* CdCs3H5 [I4/mcm, No. 140]: r2SCAN meta-GGA E_form -0.27 eV/atom
* CdRbCs2I5 [I4/mcm, No. 140]: HSE06 hybrid DFT calculated band gap Eg 3.78 eV
* Mn2NaRbO4 [Pmmn, No. 59]: r2SCAN+U+rVV10 ρ 4.72 g/cc, energy above the lowest-energy combination of other phases 47 meV/atom
* NiAs-type TiSe, double counting: fixed, kelvin: 600: PBEsol+DMFT at 600 K with a fixed double counting, paramagnetic paramagnetic DMFT band gap 0.0 eV, DMFT mass enhancement 1.7, Sommerfeld coefficient γ per formula unit from DMFT 8.4 mJ/(mol K²), largest persistent on-site moment along one axis in the paramagnetic DMFT solution 0.5 μ_B, maximum DMFT instantaneous local moment √⟨m_z²⟩ 1.72 μ_B
* VPSe3 [C2/m, No. 12]: r2SCAN+rVV10 E_form -0.60 eV/atom
* K2Fe6O11 [P1]: r2SCAN meta-GGA largest local moment 3.61 μ_B, magnetisation μ0M 0.03 T, absolute value of the spin polarization at EF 13 %, energy by which FM order is favored over the best competing order -334 meV per magnetic atom
* NbCs2OF5 [I4mm, No. 107]: r2SCAN+rVV10 mean atomic volume 20.6 A^3/atom
* Sr2SiS4 [P2_1, No. 4]: DFT (PBE) magnetization M 0.00 μB/atom
* Cr3K2F9 [Cmmm, No. 65]: r2SCAN+U magnetisation μ0M 0.64 T, absolute value of the spin polarization at EF 100 %, energy by which FM order is favored over the best competing order 5.9 meV per magnetic atom
* ordered Hf0.5Zr0.5I2 [P2_1/m, No. 11]: HSE06 hybrid DFT mean atomic volume 36.4 A^3/atom
* Fe4ZrAs2 [P4_2/mnm, No. 136]: a learned potential, at 300 K with vibrations, on a structure that the potential relaxed and DFT didn't MLIP atomic volume at 300 K with phonon contributions 13.81 A^3/atom
* Tl4RbCl5 [C2/m, No. 12]: r2SCAN+rVV10 E_form -1.36 eV/atom
* Co3K4F12 [P4/mmm, No. 123]: r2SCAN+U magnetization M 0.26 μB/atom
* ZrBeN2 [Pnma, No. 62]: r2SCAN meta-GGA E_form -1.52 eV/atom
* ordered Ga0.75Al0.25N [Pm, No. 6]: r2SCAN meta-GGA magnetization M 0.00 μB/atom
* CdC2O4 [P21/c]: r2SCAN meta-GGA E_form -1.28 eV/atom
* RuUKO6 [F-43m, No. 216]: r2SCAN+U ρ 6.10 g/cc, energy above the lowest-energy combination of other phases 85 meV/atom
* Sn2AcKO6 [I-42m, No. 121], gap: HSE06, wavelength: 589, thickness: 500: r2SCAN+rVV10 with independent particles and HSE06's gap high-frequency dielectric constant ε∞ in the independent-particle approximation 3.86
* Hg2CaI2 [P-3m1, No. 164]: r2SCAN meta-GGA high-frequency dielectric constant ε∞ (r2SCAN) 4.86
* CrCl [Cmcm]: r2SCAN+U E_form -0.55 eV/atom
* antiperovskite ZnCo3N: r2SCAN meta-GGA largest local moment 1.18 μ_B, magnetisation μ0M 0.81 T, absolute value of the spin polarization at EF 35 %, energy by which FM order is favored over the best competing order 41.7 meV per magnetic atom
* Th2ScAgSe6 [P2_1/c, No. 14]: r2SCAN+D4 calculated band gap Eg 0.86 eV
* AuXeF7 [P1]: r2SCAN+D4 mean atomic volume 17.0 A^3/atom
* Ni10La3H17 [P-31m, No. 162]: r2SCAN meta-GGA E_form -0.35 eV/atom